Simulation summary

reactant complex of the gas-phase protolysis Cu(dmap)2 + CH3OH → Cu(CH3O)(dmap) + Hdmap, doublet; Hdmap: 1-dimethylamino-2-propanol, dmap: 1-dimethylamino-2-propoxide by ωB97M-V//ωB97X-D3(BJ) (remark: not checked against measurements) => H − H(separated reactants) at 298 K -47.7 kJ mol⁻¹
reaction intermediate along the gas-phase insertion pathway from RhCl(CO)2 and GeH2 to Rh(GeH2Cl)(CO)2, singlet, with both the old and the new bonds, off the path by PBE0-D3(BJ)//ωB97X-D3(BJ) (remark: not checked against measurements) => H − H(separated reactants) at 298 K -222.1 kJ mol⁻¹
product complex of the gas-phase oxygen transfer Ir(CH2CHCH2)(CO)2 + N2O → IrO(CH2CHCH2)(CO)2 + N2, singlet by PBE0-D3(BJ)//ωB97X-D3(BJ) (remark: not checked against measurements; spin-contaminated) => H − H(separated reactants) at 298 K 92.8 kJ mol⁻¹
intermediate of the gas-phase ligand exchange Co(Me-amd)2 + Al(CH3)3 → Co(Me-amd)(CH3) + Al(Me-amd)(CH3)2, quartet, with both the old and the new bonds; Me-amd: N,N'-dimethylacetamidinate by ωB97M-V//ωB97X-D3(BJ) (remark: not checked against measurements) => H − H(separated reactants) at 298 K -143.6 kJ mol⁻¹
product complex of the gas-phase abstraction SiH(N(CH3)2)3 + F → Si(N(CH3)2)3 + HF, doublet by r²SCAN-D4//ωB97X-D3(BJ) (remark: not checked against measurements) => H − H(separated reactants) at 298 K -229.4 kJ mol⁻¹
the reactant complex of the gas-phase abstraction Ir(MeCp)(chd) + F → Ir(cyclo[C(CH2)CHCHCHCH])(chd) + HF, doublet; chd: 1,3-cyclohexadiene by r²SCAN-D4//ωB97X-D3(BJ) (remark: not checked against measurements) => H − H(separated reactants) at 298 K -216.2 kJ mol⁻¹
reactant complex of the gas-phase abstraction Rh(EtCp)(CO)2 + NH2 → Rh(cyclo[C(CHCH3)CHCHCHCH])(CO)2 + NH3, doublet by PW6B95-D3(BJ)//ωB97X-D3(BJ) (remark: not checked against measurements) => H − H(separated reactants) at 298 K -18.7 kJ mol⁻¹
the reactant complex of the gas-phase protolysis MoO2Br2 + CH3C(O)OH → MoO2(CH3C(O)O)Br + HBr, singlet by ωB97M-V//ωB97X-D3(BJ) (remark: not checked against measurements) => H − H(separated reactants) at 298 K -42.5 kJ mol⁻¹
the reactant complex of the gas-phase protolysis InFI2 + HI → InI3 + HF, singlet by ωB97M-V//ωB97X-D3(BJ) (remark: not checked against measurements) => H − H(separated reactants) at 298 K -32.7 kJ mol⁻¹
SnCl2···GeH3 pre-reaction complex for gas-phase abstraction leading to SnCl + GeH3Cl, doublet by r²SCAN-D4//ωB97X-D3(BJ) (remark: not checked against measurements) => H − H(separated reactants) at 298 K -82.3 kJ mol⁻¹
intermediate of the gas-phase reaction Hf(CH3)2Cp2 + Si(OH)3(Si(OH)3) → Hf(Si(OH)3)(CH3)Cp2 + Si(OH)3(CH3), singlet, whose only reacting bonds are the old Si-Si and the new Si-C; second reactant: a molecular model of an oxygen vacancy, which is an Si-Si bond; surface modeled: silica by ωB97M-V//ωB97X-D3(BJ) (remark: not checked against measurements) => H − H(separated reactants) at 298 K -86.4 kJ mol⁻¹
reactant complex of the gas-phase abstraction Cu(P(CH3)3)Cp + OH → Cu(P(CH2)(CH3)2)Cp + H2O, doublet by PW6B95-D3(BJ)//ωB97X-D3(BJ) (remark: not checked against measurements) => H − H(separated reactants) at 298 K -169.6 kJ mol⁻¹
product complex of the gas-phase abstraction Rh(Me-amd)(CO)2 + F → Rh(CH3NC(CH3)NCH2)(CO)2 + HF, doublet; Me-amd: N,N'-dimethylacetamidinate by r²SCAN-D4//ωB97X-D3(BJ) (remark: not checked against measurements) => H − H(separated reactants) at 298 K -266.7 kJ mol⁻¹
intermediate of the gas-phase abstraction MoO2Cl2 + GeH3 → MoO2Cl + GeH3Cl, doublet, with both the old and the new bonds by ωB97M-V//ωB97X-D3(BJ) (remark: not checked against measurements) => H − H(separated reactants) at 298 K -80.0 kJ mol⁻¹
product complex of the gas-phase protolysis ScCp2Cl + HI → ScCp2I + HCl, singlet by PBE0-D3(BJ)//ωB97X-D3(BJ) (remark: not checked against measurements) => H − H(separated reactants) at 298 K -46.7 kJ mol⁻¹
reactant-side complex (gas-phase oxidative addition, Mo(CH2CHCHCH2)2 + NH3 → MoH(CH2CHCHCH2)2(NH2)), triplet by PBE0-D3(BJ)//ωB97X-D3(BJ) (remark: not checked against measurements) => H − H(separated reactants) at 298 K -79.4 kJ mol⁻¹
complex between the products NbH2F3 and HF of the gas-phase NbHF4 + H2 protolysis, singlet by ωB97M-V//ωB97X-D3(BJ) (remark: not checked against measurements) => H − H(separated reactants) at 298 K 127.3 kJ mol⁻¹
complex between the products ScH2Br and HBr of the gas-phase ScHBr2 + H2 protolysis, singlet by PW6B95-D3(BJ)//ωB97X-D3(BJ) (remark: not checked against measurements) => H − H(separated reactants) at 298 K 168.8 kJ mol⁻¹
reactant complex of the gas-phase ligand exchange SiH(N(CH3)2)3 + Zn(C2H5)2 → Si(CH2CH3)(N(CH3)2)3 + ZnH(C2H5), singlet by PW6B95-D3(BJ)//ωB97X-D3(BJ) (remark: not checked against measurements) => H − H(separated reactants) at 298 K -37.1 kJ mol⁻¹
intermediate in the gas-phase formation of SnBrCl and BBr2Cl from SnCl2 and BBr3 via ligand exchange, singlet, with both the old and the new bonds by ωB97M-V//ωB97X-D3(BJ) (remark: not checked against measurements) => H − H(separated reactants) at 298 K -39.8 kJ mol⁻¹
the reactant complex of the gas-phase oxidative addition Ir(C2H4)(acac) + CH3CH2I → Ir(C2H4)(C2H5)(acac)I, singlet; acac: acetylacetonate by PW6B95-D3(BJ)//ωB97X-D3(BJ) (remark: not checked against measurements) => H − H(separated reactants) at 298 K -134.0 kJ mol⁻¹
reactant complex of the gas-phase oxidative addition Ir(hfac)(CO) + CH3OH → IrH(CH3O)(hfac)(CO), singlet; hfac: hexafluoroacetylacetonate by PBE0-D3(BJ)//ωB97X-D3(BJ) (remark: not checked against measurements) => H − H(separated reactants) at 298 K -151.0 kJ mol⁻¹
precursor complex in the gas-phase ligand metathesis of WOF4 with SiH(CH3)3 giving WH(O)F3 and SiF(CH3)3, singlet by PW6B95-D3(BJ)//ωB97X-D3(BJ) (remark: not checked against measurements; a run didn't converge) => H − H(separated reactants) at 298 K -40.5 kJ mol⁻¹
product complex (PC) for the ligand exchange Mo(CH2CHCH2)4(g) + Si2H6(g) → MoH(CH2CHCH2)3(g) + CH2CHCH2SiH2SiH3(g), singlet by ωB97M-V//ωB97X-D3(BJ) (remark: not checked against measurements) => H − H(separated reactants) at 298 K -15.9 kJ mol⁻¹